Computed values

C$_4$H$_{16}$B$_{10}$ (space group C2/c, No. 15)
functional: r2SCAN+rVV10 shifted to the HSE06 gap
long-wavelength index of refraction: 1.74
optical dielectric constant: 3.03
refractive index at a wavelength of 589 nm: 1.76
birefringence in the long-wavelength limit: 0.028
double refraction for 589 nm light: 0.031
Abbe number V$_d$: 48

Cl$_8$Cu$_2$SnTl (space group P$\bar{1}$, No. 2)
functional: r2SCAN+rVV10
density of states effective mass for electrons: 13 m_e
effective conduction band density of states (300 K): 1.2e+21 cm^-3
energy separation to the next conduction band of the same spin: 1.49 eV
effective mass of a hole (m*$_h$): 5.9 m_e
hole density-of-states effective mass: 5.3 m_e
effective density of states in the valence band at 300 K: 3e+20 cm^-3

rubidium lithium uranium bromide (Rb₂LiUBr₆) (space group Fm3̄m, No. 225)
functional: r2SCAN+U
volume: 35 Å^3/atom

LaCeS₂F₂ (space group P4mm, No. 99)
functional: r2SCAN meta-GGA
electric field gradient (EFG) V$_{zz}$ at lanthanum nuclei: 1.57 ×10²¹ V/m²
EFG asymmetry parameter η at the La site: 0.40
abs(C$_Q$) for La: 7.82 MHz
frequency of the uppermost La NQR line: 1.65 MHz
electric field gradient (EFG) V$_{zz}$ at fluorine nuclei: 1.09 ×10²¹ V/m²
EFG asymmetry parameter η at the F site: 0.37